First-principles data

r2SCAN gives InTi4GeN2 [No. 187] a volume per atom of 13.6 Å³/atom. PBEsol predicts that SrNbS3 [Pm-3m] has a heat of formation of -1.40 eV/atom. PBEsol predicts that Pb2SeTe [P3m1] has an elastic stiffness coefficient c44 of 8.38 GPa. r2SCAN+rVV10 gives α-tin(II) selenide [No. 62] (+3.38% shear strain between [010] and [001]) a harmonic mean of the directional hole effective masses of 0.313 m_0, an E_strain of 3.352 meV/atom and a shear stress of 1.163 GPa. Measurements on unstrained SnSe (orthorhombic, distorted NaCl, Pnma) find a hole mass of 0.15 m_e. MACE-MPA-0 (machine-learned potential) predicts that NiPd4Co4 [No. 139] has a softest optical mode frequency at q = 0 (negative if unstable) of 87.25 1/cm. HSE06+D3(BJ) gives C3H6N10O3 [No. 1] (at 6 GPa) a calculated E_g of 2.05 eV. optB88-vdW predicts that W2Nb3Ni [Pmmm] (remark: doubtful: it includes the strain energy of another functional's geometry) has a heat of formation of 0.25 eV/atom. SOGGA gives Hg3Zn3S4Te2 [No. 156] a heat of formation of -0.29 eV/atom. GW (G0W0@r2SCAN) predicts that Ni2Pt3Ti5Ge5 [No. 5] (at 5 GPa) has a calculated E_g (direct) of 1.265 eV. PET-MAD-S 1.6 (machine-learned potential) predicts that ordered PbSr0.5Ca0.5Se2 [No. 10] has a Voigt–Reuss–Hill shear modulus of 29.41 GPa, an E_Hill of 73.31 GPa, a Poisson's ratio (Hill) of 0.246, a polycrystalline longitudinal elastic wave velocity v_l of 3.782 km/s, an isotropic aggregate V_S of 2.195 km/s and a θ_D from elastic constants of 235.6 K. HSE06 gives Pd2Nb [No. 71] (at 12 GPa) a volume per atom of 14.7 Å³/atom. HSE06 gives ordered In0.25Ga0.375Al0.375Sb [No. 156] a D_calc of 5.075 g/cm^3, a mean nearest-neighbor separation of 2.688 angstrom, a unit-cell edge length a of 4.406 angstrom, a length of lattice vector c of 29.07 angstrom and a ⟨d⟩ from the Sb site to its 4 NNs of 2.708 angstrom. HSE06 predicts that ordered InP0.5As0.5 [No. 156] (remark: doubtful: it includes the strain energy of another functional's geometry) has a heat of formation of 0.00 eV/atom. r2SCAN gives ordered AlP0.25As0.75 [No. 38] a volume per atom of 22.2 Å³/atom. HSE06 predicts that AgCuB2Se4 [No. 82] has a volume per atom of 18.1 Å³/atom. HSEsol predicts that Fe2MnSiGe [No. 10] has a magnetization M of 1.72 μB per atom. mTASK predicts that SnRb2SeTe [No. 11] has an electron effective mass m* of 0.44 m_0. LDA predicts that dicobalt boride [No. 140] (no spin) has an electronic DOS in a window of about ±0.4 eV centered on the Fermi energy of 1.559 states/eV per atom. r2SCAN gives Be2Si2NAs3 [No. 5] a calculated E_g (direct) of 1.189 eV. rVV10+SOC predicts that LaHI2 [No. 160] (remark: doubtful) has an electron effective mass m* of 1.69 m_0. PBEsol predicts that cadmium orthostannate [No. 55] has a θ_D from elastic constants of 360.6 K. BEEF-vdW gives Ta2NiCo6Si2 [No. 156] a volume per atom of 12.3 Å³/atom. HSE06 gives GeZrO3 [No. 160] a bulk modulus B_0 of 120 GPa. r2SCAN+D3(BJ) gives AgO2F [C2221] an electronic DOS in a window of about ±0.2 eV centered on the Fermi energy of 0.143 states/eV per atom. B3LYP gives RbMgCrCl6 [P312] (spins alternating (10-11) planes) a calculated E_g of 4.51 eV. PBEsol predicts that Ni2Nb [No. 194] (-3% biaxial strain in the (0001) plane) has a volume per atom of 12.0 Å³/atom. HSE06 gives Hf4C3S [No. 65] a calculated E_g of 0.00 eV. PBEsol predicts that MgPbSrH6 [No. 156] has an elastic stiffness coefficient c13 of 22.12 GPa, an elastic stiffness coefficient c33 of 76.42 GPa, an elastic stiffness coefficient c44 of 31.23 GPa, a Poisson's ratio (Hill) of 0.190, a polycrystalline longitudinal elastic wave velocity v_l of 3.912 km/s and an isotropic aggregate V_S of 2.420 km/s. LDA gives SnAg2BaSSe3 [No. 8] a calculated E_g of 0.00 eV. SCAN predicts that TaNbMoS6 [Cm] (remark: doubtful) has an electronic DOS in a window of about ±0.2 eV centered on the Fermi energy of 0.240 states/eV per atom. PBEsol gives Zr6CSb [R-3] a volume per atom of 20.3 Å³/atom. PET-OMat-S (machine-learned potential) predicts that PbCa3Se4 [No. 139] has a bulk modulus B_0 of 49 GPa.